Calculated properties

When the C–C complex (C_B–C_B) in c-BN (charge -1, spin 1/2, about C1 symmetry, nucleus: B with 4 N at 1.55 to 1.59 Å, 2.61 Å from the atom with the most spin) is calculated with HSE (remark: this charge is never the stable one; in a test radical the isotropic part was over 25% off the all-electron value), the boron-11 hyperfine tensor eigenvalue closest to zero is 22.9 MHz, the middle ¹¹B hyperfine tensor eigenvalue (ordered by magnitude) is 23.5 MHz, the ¹¹B hyperfine tensor eigenvalue of largest magnitude is 31.2 MHz and the core polarisation term of the ¹¹B isotropic HFCC is -2.28 MHz.